Within rev-vdW-DF2, trigonal Lu3AsS2 (No. 164) is found to have a density of states within about 0.2 eV of the Fermi energy of 0.344 states/eV per atom.
orthorhombic Ag2POF5 (No. 44) was studied in hybrid DFT (HSE06), where its theoretical smallest valence-to-conduction band gap at the same k-point equals 3.780 eV.
Within hybrid DFT (HSE06), InAl3P3Sb (Amm2) is found to have a volume per atom of 24 Å³/atom.
trigonal Ra2ZnF6 (No. 164) was studied in PET-MAD-S 1.6 (machine-learned potential), where its volume per atom equals 16 Å³/atom.
hexagonal Cu6ZnGa (No. 187) was studied in DFT (r2SCAN), where its density of states within about 0.2 eV of the Fermi energy equals 0.276 states/eV per atom.
Within HSE06+BSE, AlTaO4 (F-43m) is found to have a binding energy of the first direct exciton of 2.189 eV, an optical gap (lowest bright exciton) of 4.511 eV and a n_BSE(589 nm) of 1.636.
Within TASK, SrN6 (Fddd) (at 5 GPa) is found to have a theoretical band gap Eg of 5.0 eV.
Within r2SCAN+rVV10, tetragonal Cu2GaAsSe4 (No. 121) (remark: doubtful: the gap is so narrow that the bands may be crossed or inverted) is found to have a theoretical band gap Eg of 0.1 eV.
Within rVV10, monoclinic GaCl2I (No. 12) (under 1.5 GPa) (remark: without LO-TO splitting) is found to have a maximum zone-center phonon frequency (no LO-TO splitting) of 388 cm^-1.
tetragonal TaAu5 (No. 123) was studied in HSEsol+SOC, where its volume per atom equals 17 Å³/atom.
Within SCAN+rVV10, triclinic GaPS2TeSe (No. 1) (in the AlPS2TeSe lattice) is found to have a theoretical band gap Eg of 1.4 eV.
rhombohedral SrAl (No. 166) was studied in DFT (PBEsol), where its ρλ along the c-axis equals 56.06 10⁻¹⁶ Ω m².